Calculated properties

Formula & Symmetry & System & Functional & Result \\
\hline
Ca$_{15}$PoS$_{14}$ & P-3m1 & - & r2SCAN & formation energy -2.39 eV/atom \\
Li2GaAlO4 & P2/m & neutral Ga vacancy, Ga-rich & r2SCAN & formation energy 9.31 eV \\